Simulation summary

ωB97M-V//ωB97X-D3(BJ) predicts that gaseous GePhCl3 (name: trichloro(phenyl)germane) (remark: not checked against measurements) has an IE_v of 9.72 eV, an adiabatic ionisation energy of 9.42 eV, an EA_ad of 1.35 eV and an anion vertical detachment energy of 3.16 eV.
B2GP-PLYP-D3(BJ)//ωB97X-D3(BJ) predicts that gaseous V(NH2)3 (name: triamidovanadium) (remark: not checked against measurements; spin-contaminated) has an IE_v of 7.52 eV.
B2GP-PLYP-D3(BJ)//ωB97X-D3(BJ) gives gaseous NbCl (name: niobium monochloride) (remark: not checked against measurements) an IE_v of 7.21 eV and an adiabatic ionisation energy of 7.11 eV.
r2SCAN-D4//ωB97X-D3(BJ) predicts that gaseous CH3CHF2 (name: 1,1-difluoroethane) (remark: this method's mean absolute error is over its lab check's limit) has an IE_v of 12.01 eV.
ωB97M-V//ωB97X-D3(BJ) gives gaseous MoMe2 (name: dimethylmolybdenum) (remark: not checked against measurements) an IE_v of 7.38 eV and an adiabatic ionisation energy of 7.31 eV.
PBE0-D3(BJ)//ωB97X-D3(BJ) predicts that gaseous TeH(SMe) (name: hydrido(methanethiolato)tellurium) (remark: not checked against measurements) has an IE_v of 8.58 eV, an adiabatic ionisation energy of 7.97 eV, an EA_ad of 0.87 eV and an anion vertical detachment energy of 1.77 eV.
B2GP-PLYP-D3(BJ)//ωB97X-D3(BJ) predicts that gaseous AlH3(CO) (name: carbonyltrihydridoaluminium) (remark: not checked against measurements) has an IE_v of 10.76 eV, an adiabatic ionisation energy (cation relaxes to weakly associated fragments) of 8.86 eV, an EA_ad of 0.64 eV and an anion vertical detachment energy of 1.57 eV.
ωB97M-V//ωB97X-D3(BJ) gives gaseous InF2(OH) (name: difluoro(hydroxo)indium) (remark: not checked against measurements) an IE_v of 12.31 eV, an adiabatic ionisation energy of 11.15 eV, a vertical electron affinity (VEA) of 0.96 eV, an EA_ad of 2.05 eV and an anion vertical detachment energy of 3.15 eV.
CCSD(T)//ωB97X-D3(BJ) predicts that gaseous W(O)Me2 (name: dimethyloxotungsten) (remark: not checked against measurements; a ground state's spin is unsure) has an IE_v of 8.36 eV, an adiabatic ionisation energy of 7.35 eV, a vertical electron affinity (VEA) of 1.15 eV and an EA_ad of 1.24 eV.
B2GP-PLYP-D3(BJ)//ωB97X-D3(BJ) predicts that gaseous [CuBr]2 (name: copper monobromide dimer) has an IE_v of 8.99 eV.
ωB97M-V//ωB97X-D3(BJ) predicts that gaseous BMe(OMe) (name: methoxo(methyl)boron) (remark: not checked against measurements) has an IE_v of 7.24 eV, an adiabatic ionisation energy of 5.57 eV, an EA_ad of 0.20 eV and an anion vertical detachment energy of 0.44 eV.
CCSD(T)//ωB97X-D3(BJ) gives gaseous AlH2(OiPr) (name: dihydrido(isopropoxo)aluminium) (remark: not checked against measurements) an IE_v of 10.49 eV, an adiabatic ionisation energy of 9.64 eV, an EA_ad of 0.15 eV and an anion vertical detachment energy of 0.93 eV.
PBE0-D3(BJ)//ωB97X-D3(BJ) gives gaseous ZrCl4(thf) (name: tetrachloro(tetrahydrofuran)zirconium) (remark: not checked against measurements) an IE_v of 10.26 eV, an adiabatic ionisation energy of 9.44 eV, a vertical electron affinity (VEA) of 0.70 eV, an EA_ad of 1.12 eV and an anion vertical detachment energy of 1.51 eV.
B2GP-PLYP-D3(BJ)//ωB97X-D3(BJ) gives gaseous GeCl3(NEtMe) (name: trichloro(ethylmethylamino)germane) (remark: not checked against measurements) an IE_v of 8.99 eV, an EA_ad of 1.29 eV and an anion vertical detachment energy of 3.02 eV.
PBE0-D3(BJ)//ωB97X-D3(BJ) predicts that gaseous Te(NH2)(NEtMe) (name: amido(ethylmethylamido)tellurium) (remark: not checked against measurements) has an IE_v of 7.88 eV, an EA_ad of 0.41 eV and an anion vertical detachment energy of 1.63 eV.
r2SCAN-D4//ωB97X-D3(BJ) gives gaseous SnCl3(NSi2H6) (name: trichloro(disilylamido)tin) (remark: not checked against measurements) an IE_v of 9.64 eV, a vertical electron affinity (VEA) of 1.03 eV, an EA_ad of 2.43 eV and an anion vertical detachment energy of 3.71 eV.
PBE0-D3(BJ)//ωB97X-D3(BJ) predicts that gaseous TeOF3 (name: trifluorooxotellurium) (remark: not checked against measurements) has an IE_v of 12.38 eV, a vertical electron affinity (VEA) of 3.53 eV and an anion vertical detachment energy of 5.27 eV.
B2GP-PLYP-D3(BJ)//ωB97X-D3(BJ) predicts that gaseous Y(SH)2 (name: bis(sulfanyl)yttrium) (remark: not checked against measurements) has an IE_v of 6.41 eV, an adiabatic ionisation energy of 6.21 eV, a vertical electron affinity (VEA) of 1.35 eV, an EA_ad of 1.48 eV and an anion vertical detachment energy of 1.51 eV.
CCSD(T)//ωB97X-D3(BJ) gives gaseous In(allyl)2 (name: bis(allyl)indium) (remark: not checked against measurements) an IE_v of 6.53 eV, an adiabatic ionisation energy of 5.99 eV, a vertical electron affinity (VEA) of 1.47 eV, an EA_ad of 1.89 eV and an anion vertical detachment energy of 2.09 eV.
r2SCAN-D4//ωB97X-D3(BJ) gives gaseous GaH3(NMe3) (name: trihydrido(trimethylamine)gallium) (remark: not checked against measurements) an IE_v of 9.40 eV and an adiabatic ionisation energy of 8.51 eV.
CCSD(T)//ωB97X-D3(BJ) predicts that gaseous HfO (name: hafnium monoxide) (remark: not checked against measurements) has an IE_v of 7.86 eV.
r2SCAN-D4//ωB97X-D3(BJ) predicts that gaseous TaMe4 (name: tetramethyltantalum) (remark: not checked against measurements; a structure keeps a stray imaginary mode) has an IE_v of 5.95 eV, an adiabatic ionisation energy of 5.52 eV, a vertical electron affinity (VEA) of 0.08 eV and an EA_ad of 0.13 eV.
PBE0-D3(BJ)//ωB97X-D3(BJ) predicts that gaseous Nb(OMe)2 (name: dimethoxoniobium) (remark: not checked against measurements) has an IE_v of 6.82 eV, an adiabatic ionisation energy of 6.76 eV, a vertical electron affinity (VEA) of 0.26 eV, an EA_ad of 0.31 eV and an anion vertical detachment energy of 0.31 eV.
r2SCAN-D4//ωB97X-D3(BJ) gives gaseous LaH2(OH) (name: dihydrido(hydroxo)lanthanum) (remark: not checked against measurements) an IE_v of 8.16 eV, an AIE (cation rearranges) of 6.04 eV, a vertical electron affinity (VEA) of 0.64 eV, an EA_ad of 0.70 eV and an anion vertical detachment energy of 0.78 eV.